1. α-cristobalite SiO2(101) surface with a single-silanol density of 4.9 nm⁻², reaction O-ZrCl3* + NH3 → O-ZrCl2(NH2)* + HCl (co-reactant's ligand exchange; following O-H* + ZrCl4 → O-ZrCl3* + HCl; the grafted Zr is bonded to one O and one OH of the surface), 1.63 nm² cell: ωB97M-V//r2SCAN+rVV10 (remark: not checked against measurements) adsorption energy of the reactant before it reacts (negative values mean binding) -1.21 eV, reaction energy from separated reactants to separated products 0.91 eV, overall reaction energy at the best site found, separated reactants to separated products 0.86 eV, reaction energy ΔE, separated reactants → adsorbed products (before desorption) 0.71 eV, energy cost of desorbing the gaseous product from the surface 0.21 eV
2. short-circuited SrRuO3/PbTiO3/SrRuO3 (001) capacitor with a tetragonal P4mm film and RuO2-terminated electrodes, 9 cation planes thick, ending in PbO, cubic perovskite SrRuO3 strained to fit the film, abrupt single-domain model: PBEsol with a finer k-mesh on r2SCAN+rVV10 geometries (remark: the same calculation in HSE06 missed its lab check; the film is so thin that its interfaces distort its middle; a band edge may be pinned at the Fermi level) Φ_n (P pointing away from the interface) 0.70 eV, n-type SBH (polarization into the interface) 0.15 eV, hole Schottky barrier height with polarization pointing away from the interface 0.83 eV, φ_Bp at the interface where P points from the film into the electrode 1.39 eV
3. cobalt silicide (CoSi) (P213), isolated 2.41 nm thick (100) slab, 44 atomic layers, both faces Co/Si-terminated and cut 0.87 Å above the next Co/Si layer, 300 K, current along the less conductive in-plane <100> axis: DFT (r2SCAN) (remark: not checked against measurements; magnetic here, unlike the bulk, perhaps spuriously; functionals differ widely on its moments) width-normalised ballistic conductance for a chemical potential shift of -0.2 eV 6.04 G₀/nm, width-normalised ballistic conductance for a chemical potential shift of -0.1 eV 4.09 G₀/nm, width-normalised ballistic conductance for a chemical potential shift of +0.1 eV 4.21 G₀/nm, width-normalised ballistic conductance for a chemical potential shift of +0.2 eV 4.81 G₀/nm
4. gas-phase ion-pair formation e⁻ + ZnH(NEt2) → Zn(NEt2)⁺ + H⁻ + e⁻: r2SCAN-D4//ωB97X-D3(BJ) (remark: not checked against measurements) thermochemical threshold at 0 K 9.74 eV
5. a free-standing (010) film of 3 cation layers cut from monoclinic (P21/c) ZrO2, bare: r2SCAN+rVV10 (remark: not checked against measurements; it may have no barrier to the lower form; only metastable) avg. bond length (cation layer no. 1 from the surface, top/bottom avg.) 2.065 angstrom, avg. bond length (cation layer no. 2 from the surface, top/bottom avg.) 2.165 angstrom
6. gaseous TiF3(py), name: trifluoro(pyridine)titanium: ωB97M-V//ωB97X-D3(BJ) (remark: not checked against measurements) adiabatic ionization energy 6.74 eV
7. gas-phase reaction Al(CH2CHCH2)(C2H5)2 → Al(CH2CHCH2) + CH3CH2CH2CH3: r2SCAN+rVV10//PBE0-D3(BJ) (remark: not checked against measurements) molar enthalpy of reaction at 298 K 112.2 kJ/mol
8. amorphous Ga-Zn oxide (Ga:Zn = 5:1), O atom (bonded to 2 Ga and 1 Zn at 1.82 to 2.00 Å), defect-free, quenched sample 1: r2SCAN with semicore states (remark: such values missed their lab check; a learned potential made the glass) ¹⁷O C_Q 5.46 MHz
9. amorphous SiBCN with 8% H (modelled as Si28B24N54C8H10), reaction B-N + H2O → B-OH + H-N of one molecule with one B-N bond, at one 1.46 Å bond picked for a low transition state, with the attacked B bonded to 2 N and 1 C, and the leaving N to 1 B and 2 Si at angles of 109° and 114° to the bond: PBE0-D3(BJ) on r2SCAN+rVV10 geometries (remark: the same calculation in r2SCAN+rVV10 missed its lab check on reaction energies; the glass is a bond-switching model; this glass's gap and easiest reactions may be those of defects; the attacked bond doesn't fully break) E(product) − E(empty glass) − E(free molecule) -0.96 eV
10. ordered Hf0.5Zr0.5O2 (Pc), F dopant on an O site, polar orthorhombic phase, Hf and Zr in alternate (001) planes, charge 0, spin 1/2, on the O site with 1 Hf and 2 Zr at a mean 2.11 Å, about C1 symmetry, nucleus: Hf with 7 O at 2.05 to 2.25 Å, 3.25 Å from the atom with the most spin: hybrid DFT (HSE06) (remark: hardly checked against measurements for such a metal; the isotropic part lacks core polarization) smallest-magnitude principal value of the ¹⁷⁷Hf hyperfine tensor -2.99 MHz, intermediate-magnitude principal value of the ¹⁷⁷Hf hyperfine tensor -9.65 MHz, hafnium-177 hyperfine interaction tensor eigenvalue farthest from zero -11.5 MHz
11. MoP (P-6m2), r2SCAN structure: r2SCAN + Boltzmann transport with a constant mean free path (remark: this method missed its lab check; the mean Hall coefficient's sign depends on the scattering that is assumed) 295 K ordinary Hall coeff. (low field, B along a, − for electrons, + for holes) 1.71 ×10⁻¹⁰ m³/C, initial slope dρ_H/dB of the ordinary Hall resistivity at 295 K for B ∥ c (negative if electron-like) -2.36 ×10⁻¹⁰ m³/C, ordinary Hall effect (OHE) coefficient averaged over orientations at 295 K (weak field, negative for electrons) 0.352 ×10⁻¹⁰ m³/C
12. amorphous SiO2 with an orthorhombic Hf0.5Zr0.5O2(100) overlayer, Si atom (bonded to 3 O at 1.62 Å and 1 Si at 2.41 Å; 1.3 Å from the defect's centre; 3.1 Å into the amorphous SiO2 from the interface) at an O vacancy (charge 0; 2.1 Å into the amorphous SiO2 from the interface) in a stack: PBEsol ΔSCF on HSE06 geometries (remark: atoms' shifts narrowly missed their lab check; one small model of the interface; the alloy is an ordered stand-in; the frozen core made Si's shifts 12% too large in test molecules) Si 2p binding energy shift relative to the average inside the defect-free amorphous SiO2 -0.45 eV, silicon 2p chemical shift excluding final-state screening, referred to the average photoemission line inside the amorphous SiO2 film without the defect 0.16 eV, total minus initial-state Si 2p BE shift, both measured from the mean line inside the amorphous SiO2 with the defect absent -0.61 eV
13. TiN (100), bare, reaction CF3C2H4SH → C3H4F3S* + H* (by S-H scission, on the surface's metal atoms), 1.16 nm² cell: r2SCAN+rVV10 (remark: a structure isn't fully relaxed) QTAIM charge of the reacting S atom at the transition state -0.31 e, QTAIM charge of the reacting H atom at the transition state -0.20 e
14. monoclinic HfO2 (P21/c), Ag dopant on a Hf site, in its lowest form at each charge: hybrid DFT (HSE06) (remark: not checked against measurements) charge-state -2 relaxation volume, Fermi level pinned to the valence band edge 7.2 Å^3, relaxation volume in charge state -2 with the Fermi level at the conduction band minimum 7.0 Å^3
15. wurtzite GaN (P63mc), Pt dopant on a Ga site, charge 0, spin 3/2, about C3v symmetry, nucleus: Ga with 4 N at 1.94 to 1.96 Å, 5.21 Å from the atom with the most spin: PBEsol on HSE06 geometries (remark: the isotropic part lacks core polarization) gallium-69 contact hyperfine constant 4.52 MHz, b(⁶⁹Ga) (axial hf term, A∥ = a + 2b) 0.34 MHz
16. In-Ga-Zn oxide (amorphous, 5:1:6 metal atomic ratio), Zn atom (bonded to 4 O; 2.78 Å from the defect) at an O vacancy holding one H (charge -1; as H on metal; the missing O was bonded to 2 In and 2 Zn; nearest metals In at 1.6 Å, In at 1.9 Å, In at 2.5 Å, Zn at 2.5 Å and Zn at 2.8 Å): HSE06 on r2SCAN geometries (remark: such values missed their lab check; a learned potential made the glass; it may ionize in a larger cell; metals trap two of the electrons, and in HSE06 such forms are almost never as stable as charge +1; includes a lasting rearrangement of the glass) ⁶⁷Zn quadrupolar coupling constant C_Q 29.3 MHz
17. gaseous tris(acetylacetonato)rhodium (Rh(acac)3), C atom (bonded to O and 2 C; one of 6 alike), isolated molecule: HSE06 ΔSCF on r2SCAN+rVV10 geometries (remark: its lab check passed, but lacked some of these elements) C 1s XPS binding energy on the vacuum scale with single-line experimental calibration 292.01 eV, ΔBE(C 1s) vs. gas-phase CH4 (reference C bonded to 4 H) 1.17 eV
18. CaNiH3 (Pm-3m), r2SCAN structure: LAK ⟨v_F⟩ 7.20 ×10⁵ m/s
19. regular near-interface Si–Si bond in SiO2/Si(001) model 2, 1.9 Å into the Si from interface 1, total charge 0, reaction: Si-Si + H2 → Si-H + H-Si: r2SCAN+rVV10 (remark: one path at one site in one model; not checked against measurements) ΔE‡ (forward) 1.84 eV, activation energy of the reverse reaction 1.87 eV, energy change of the reaction (products minus reactants) -0.03 eV
20. amorphous InGaO_x (In/Ga = 2/1), O atom (bonded to 1 In and 2 Ga; 3.28 Å from the defect) at an O vacancy (charge 0; the missing O was bonded to 2 In and 1 Ga; nearest metals In at 1.5 Å, In at 1.8 Å, Ga at 1.9 Å, Ga at 3.5 Å and In at 3.6 Å): DFT (r2SCAN) (remark: not checked against measurements; a learned potential made the glass; with the core hole its sign may differ) ΔE_B(O 1s, initial state) with respect to the pristine-film O average 0.05 eV, initial-state O 1s core-level shift (CLS) from the same atom's binding energy in the pristine structure -0.02 eV
21. Mo(110) surface with an adatom, reaction Mo* + Hacac(g) → Mo(acac)* + 0.5 H2(g) at the added Mo atom (originally bonded to 4 Mo), 1.75 nm² cell: RPBE//r2SCAN+rVV10 (remark: not checked against measurements; a state may be metastable) ΔE_uptake of the ligand -0.55 eV
22. Zn/Zr co-substituted wurtzite GaN with cation-site fractions of 8.33% Zn and 8.33% Zr, stress-free, one quasi-random Ga40Zn4Zr4N48 cell, lowest unconstrained path found for polarization reversal in 48 formula units: DFT (PBEsol) (remark: not checked against measurements) polarisation switching barrier 100.6 meV per formula unit
23. molybdenum phosphide (MoP2) (Cmc21), r2SCAN structure, axes a < c < b: PBEsol + Boltzmann transport with a constant relaxation time (remark: the same calculation in r2SCAN missed its lab check on Hall coefficients for a constant mean free path; a component's sign depends on the scattering that is assumed; so anisotropic that a polycrystal's value can lie far from the mean) 295 K ordinary Hall coeff. (low field, B along a, − for electrons, + for holes) -27.1 ×10⁻¹⁰ m³/C, ordinary Hall coefficient R_0 at 295 K in a weak field parallel to b (negative for electron-like carriers) -6.07 ×10⁻¹⁰ m³/C, initial slope dρ_H/dB of the ordinary Hall resistivity at 295 K for B ∥ c (negative if electron-like) -26.0 ×10⁻¹⁰ m³/C, ordinary Hall effect (OHE) coefficient averaged over orientations at 295 K (weak field, negative for electrons) -19.7 ×10⁻¹⁰ m³/C
24. a-AlN, one Ar atom: r2SCAN on r2SCAN+rVV10 geometries (remark: not checked against measurements; a learned potential made the glass; in some cells a lower path may be missing, or one of the path's saddles is unconfirmed, so the barrier may be too low) median permeation activation energy E_P (5 cells, maximum along the most favorable pathway through the glass, measured from the free gas) 7.60 eV
25. polar orthorhombic Hf0.5Zr0.5O2 (Pca2₁) with N on 3.12% of anion sites, charge-compensated by vacancies on 1.56% of O sites, stress-free, one quasi-random Hf16Zr16O61N2 cell, single domain, axis 1 the long one and 3 along the polarization as counted from fluorite: r2SCAN+rVV10 (remark: not checked against measurements) piezoelectric tensor component d33 -1.5 pm/V, piezoelectric tensor component d31 -1.9 pm/V, piezoelectric tensor component d32 -2.4 pm/V, piezoelectric tensor component d15 -1.9 pm/V, piezoelectric tensor component d24 7.5 pm/V, film piezoelectric modulus d33,f under substrate clamping, along c -2.88 pm/V
26. reaction Rh(acac)(CO)2(g) → Rh(s) + 13/4 C(s) + 2 CO2(g) + 7/4 CH4(g), acac: acetylacetonate: RPBE//rev-vdW-DF2 (remark: this method missed its lab check, putting depositions too far uphill) electronic energy of reaction -2.20 eV, Gibbs free energy of reaction at 200 °C and 1 bar partial pressure of each gas -3.80 eV, Gibbs free energy of reaction at 300 °C and 1 bar partial pressure of each gas -4.10 eV, Gibbs free energy of reaction at 400 °C and 1 bar partial pressure of each gas -4.40 eV
27. amorphous Ga2O3, Ga atom (bonded to 4 O; 3.43 Å from the defect) (the higher in coupling of 2 such) at an O vacancy holding one H (charge -1; as H on metal; the missing O was bonded to 4 Ga; nearest metals Ga at 1.2 Å, Ga at 1.5 Å, Ga at 3.2 Å, Ga at 3.4 Å and Ga at 3.4 Å): HSE06 on r2SCAN geometries (remark: such values missed their lab check; a learned potential made the glass; metals trap two of the electrons, and in HSE06 such forms are almost never as stable as charge +1) ⁷¹Ga QCC (C_Q) 10.0 MHz
28. gas-phase reaction Nb(NEt2)5 → NbH(NEt2)4 + EtN=CHMe: ωB97M(2)//PBE0-D3(BJ) (remark: not checked against measurements) reaction enthalpy change, ΔH_rxn (298 K) 117.6 kJ/mol
29. Ge dangling bond back-bonded to two Ge and one O near the Al2O3/Ge(001) interface, 0.8 Å into the Ge from interface 1, the upper (001) face of Ge against Al2O3: hybrid DFT (HSE06) (remark: one site in one model; this method failed its lab check on Si and SiC) E(0/-1) − E_V, with E_V of Ge 0.10 eV, (0/-1) charge transition level below the CBM of Ge 0.57 eV, (0/-1) charge transition level above the a-Al2O3 VBM 2.38 eV, energy from the 0/-1 transition level up to the amorphous Al2O3 CBM 3.06 eV
30. wet-etch step in which H3PO4 in water breaks the Si-N bond of the SiCN cluster model Si(NH2)3-NHSi(CH3)3, 3 further explicit waters, etchant at 1 mol/L, associative path: PBE0-D3(BJ)/SMD//B3LYP-D4 (remark: this method missed its lab check; in ωB97M-V/SMD it lies below a neighboring minimum, so is no barrier from that side) Gibbs free energy of TS2 (2 H transfers) relative to the separated reactants at 25 °C -29.0 kJ/mol, Gibbs free energy of TS3 (H transfer) relative to the separated reactants at 25 °C -60.9 kJ/mol
31. fluorine substituting for oxygen in amorphous indium gallium zinc oxide (In:Ga:Zn = 2:3:1), mean over sites: HISS (remark: a learned potential made the glass; not checked against measurements) V_O filling energy per ½F2 (charge 0 vacant, +1 occupied, ε_F at the CBM, negative if energy is released) -4.20 eV, V_O filling energy per ½F2 (charge +2 vacant, +1 occupied, ε_F at the CBM, negative if energy is released) -5.26 eV
32. planar-constrained hexagonal h-Al0.83Sc0.17N with 4.17% of the cations replaced by La, stress-free, one quasi-random Al38Sc8La2N48 cell: DFT (r2SCAN) (remark: not checked against measurements) relative energy with respect to the wurtzite phase 214.8 meV per formula unit